At the r2SCAN meta-GGA level, HfO8Sn3 [P-4m2] shows a calculated direct band gap of 2.169 eV. At the revPBE level, CaFe2O6Sr [P4/mmm] shows a magnetization M of 0.7 μB/atom. According to r2SCAN meta-GGA, Bi4O4TeSe [Cmmm] (+2% uniaxial strain along [010]) has a strain energy per atom of 2.069 meV atom⁻¹ and a tension-positive uniaxial stress of 1.880 GPa. According to revPBE+D3(BJ), Al3GaInP5 [Imm2] has an electron effective mass of 0.38 m0. According to MACE-MPA-0 (machine-learned potential), Al5CdCu3Mn3 [P4mm] has a modulus of rigidity (Hill average) of 34.12 GPa, a Hill-averaged Young's modulus of 92.23 GPa, an elastic modulus C11 of 164.3 GPa, an elastic modulus C12 of 78.40 GPa, an elastic modulus C13 of 105.6 GPa and an elastic modulus C33 of 99.36 GPa. According to DFT (PBEsol), BaHf2O6Sr [R3m] (remark: doubtful) has a hole eff. mass (directional harmonic avg.) of 1.205 m0. According to r2SCAN meta-GGA, C2Re5ScSn2 [I4/mmm] has an electronic DOS in a window of about ±0.2 eV centered on the Fermi energy of 0.774 states/eV per atom. According to r²SCAN+rVV10, BiO6Sn2Ta [Pmm2] has a V/N of 16 A^3/atom.